DFT results

crystal  system  functional  remark  segregation energy from the sixth atomic layer to the second atomic layer (negative if favourable) [eV]
AlN (0001) surface, H-covered  neutral Sb atom on N's site, 0.75 ML H (per top-layer atom), cell area 1.00 nm²  r2SCAN+rVV10  this method missed its lab check; includes a rearrangement of the surface; other bonds change too  -6.48